{"formula": "a-HfO2 (6.7 OH/nm²)", "case": "reaction O-H* + Hf(NEtMe)4 → O-Hf(NEtMe)3* + HNEtMe (Hf(NEtMe)4 = tetrakis(ethylmethylamido)hafnium) at a full inhibitor layer of acetylacetone (enol) (bound by Hacac + OH* → C5H7O2* + H2O; 3.3 per nm²), 1.19 nm² supercell", "xc": "ωB97M-V//r²SCAN+rVV10", "remark": "not checked against measurements; a surface atom is drawn up, over an unknown barrier; one patch of a glass that a learned potential made", "reaction energy to the adsorbed products, relative to the separated reactants [eV]": 0.16, "energy of the separated products relative to the separated reactants [eV]": 0.61}
{"formula": "α-cristobalite SiO2(101) with 2.4 OSiMe3 and 2.4 OH per nm²", "case": "O atom (in C2H4O2; bonded to H and C) of reacted acetic acid (turned into C3H7O2 (with CH3 from the slab, on Si)), coverage 0.61 per nm²", "xc": "HSE06 ΔSCF on r²SCAN+rVV10 geometries", "remark": "not checked against measurements; one of several forms of this termination; other products may be lower", "change in oxygen 1s binding energy from that of oxygen bonded to hydrogen and carbon in AcOH vapor [eV]": -2.61}
{"formula": "amorphous Nb2O5", "case": "one Ne atom, at one cell's bottleneck, in a ring of 7 Nb and 7 O atoms, centred 1.17 Å from the nearest atom of the undisturbed glass, closest contact Ne to O 2.35 Å", "xc": "r²SCAN+rVV10", "remark": "not checked against measurements; a learned potential made the glass; bonds of the glass change; the top is approximate, as no saddle converged", "gas permeation barrier, taken as the maximum insertion energy along the easiest path through the glass with respect to the free gas [eV]": 0.80, "energy barrier for diffusion along the easiest path through the glass (highest point minus lowest-energy site) [eV]": 0.96, "zero-point vibrational energy correction to the permeation barrier height [eV]": 0.03}
{"formula": "wurtzite zinc monoxide", "case": "Cu_Zn–v_Zn, charge +1, spin 2, about C1 symmetry, nucleus: Cu with 4 O at 1.82 to 1.94 Å, part of the defect and with the most spin", "xc": "DD-PBE0 on HSE06 geometries", "remark": "the ground state is unsure; sensitive to the k-mesh", "net unpaired spin inside the atomic Voronoi polyhedron [electrons]": 0.979}
{"formula": "amorphous In-Ga-Zn oxide (In:Ga:Zn = 1:4:1)", "case": "Zn atom (bonded to 4 O at 1.86 to 2.01 Å), defect-free, quenched sample 1", "xc": "LAK on r²SCAN geometries", "remark": "such values missed their lab check; a learned potential made the glass", "zinc-67 quadrupolar coupling C_Q [MHz]": -22.7}
{"formula": "Ba-doped tetragonal (P42/nmc) ZrO2 with Ba on 3.12% of cation sites and compensating vacancies on 1.56% of O sites", "case": "in-plane lattice fixed to the polar phase's (001) plane at -1% biaxial strain, most stable orientation of this phase, one Zr31BaO63 special quasirandom structure", "xc": "DFT-PBEsol", "remark": "the same calculation in r2SCAN+rVV10 missed its lab check", "relative energy with respect to the ferroelectric Pca2_1 film [meV per formula unit]": 28.1}
{"formula": "low-density a-InGaZnO4 model with ρ = 5.53 g·cm⁻³", "case": "O atom (bonded to 1 Ga and 2 Zn; 3.27 Å from the defect) at interstitial H (charge -1; as a hydroxyl; nearest metals Zn at 2.4 Å, Ga at 2.4 Å, Ga at 2.5 Å, Ga at 2.6 Å and In at 2.7 Å)", "xc": "HSE06 on r²SCAN geometries", "remark": "such values missed their lab check; a learned potential made the glass; metals trap two of the electrons, and in HSE06 such forms are almost never as stable as charge +1; includes a lasting rearrangement of the glass", "C_Q (e²qQ/h) of ¹⁷O [MHz]": 4.30}
{"formula": "F on O's site in amorphous In-Ga oxide (In:Ga = 1:5)", "case": "at an O site originally bonded to Ga at 1.85 Å, Ga at 1.86 Å, In at 2.18 Å, Fermi level at the conduction band minimum, against ½F2 and ½O2", "xc": "DFT-HSE06", "remark": "a learned potential made the glass; not checked against measurements; one site in one model", "E_f (q = +1) [eV]": -0.28, "E_f (q = -1) [eV]": 0.45}
{"formula": "thermal ALD of TiSi on Si-terminated TiSi(210) (axes b < c < a) from TiBr4, then SiCl4, then H2", "case": "doses: 10 Pa for 2 s then 100 Pa for 10 s then 100 Pa for 10 s, with 5 s purges", "xc": "a mean-field microkinetic model on r²SCAN+rVV10//rev-vdW-DF2 (worse than guessing on published processes)", "remark": "this model missed its lab check; no growth of TiSi; that may be false, as this functional puts deposition too far uphill; not yet steady", "net growth per cycle (GPC) of Si at 200 °C [atoms/nm²]": 0.032, "net growth per cycle (GPC) of Ti at 200 °C [atoms/nm²]": 0.00, "net growth per cycle (GPC) of Si at 300 °C [atoms/nm²]": 0.013, "net growth per cycle (GPC) of Ti at 300 °C [atoms/nm²]": 0.00, "net growth per cycle (GPC) of Si at 400 °C [atoms/nm²]": 0.00, "net growth per cycle (GPC) of Ti at 400 °C [atoms/nm²]": 0.00}
{"formula": "amorphous In-Zn-O with In:Zn = 1:3", "case": "O atom (neighbours Zn at 1.88 Å (which has 4 O), Zn at 1.98 Å (4 O), Zn at 2.05 Å (4 O), In at 2.28 Å (6 O)), quenched sample no. 3, free of defects", "xc": "DFT-r2SCAN", "remark": "not checked against measurements; a learned potential made the glass", "initial-state contribution to the O 1s binding energy shift from the average over O atoms in the defect-free film [eV]": -0.20}
{"formula": "atomic F adsorbate on Si(110) capped with one H per top Si atom", "case": "adsorbate density 0.80 nm^-2", "xc": "r²SCAN+rVV10", "remark": "a bond of the surface opens", "substrate deformation energy E_def,sub [eV]": 2.18, "interaction energy of the strained adsorbate and surface in the distortion/interaction analysis [eV]": -5.58, "ΔEc,nl on adsorption (nonlocal dispersion term) [eV]": -0.03, "ΔZPE of adsorption [eV]": 0.06, "highest adsorbate harmonic frequency [1/cm]": 828}
{"formula": "amorphous TiO2 with 4.1 OH per nm²", "case": "reaction C5H13O3Si* + H2O → C5H14O3Si + OH* at a full inhibitor layer of trimethoxy(propyl)silane (bound by Si(nPr)(OMe)3 + H* → SiC5H13O2* + CH4O; 2.0 per nm²), 1.46 nm² cell", "xc": "ωB97M-V//r²SCAN+rVV10", "remark": "r2SCAN+rVV10 missed its lab check on layers' densities and losses; one patch of a glass that a learned potential made; the reference surface relaxed to a lower form", "activation barrier from the adsorbed state [eV]": 1.41, "apparent activation energy relative to the separated reactants [eV]": 0.52, "reaction energy to the adsorbed products, relative to the separated reactants [eV]": 0.16, "energy of the separated products relative to the separated reactants [eV]": 1.54, "by-product desorption energy [eV]": 1.37}